Simulation summary

Calculations on the elementary step BHOC(CH₃)(CHC(CH₃)(O))* → BOC(CH₃)(CHC(CH₃)(O))* + H* over the Ru(101̄5) slab with optB88-vdW//rev-vdW-DF2 (remark: not checked against measurements) yield a ΔEr (each adsorbed species calculated separately) of -0.46 eV.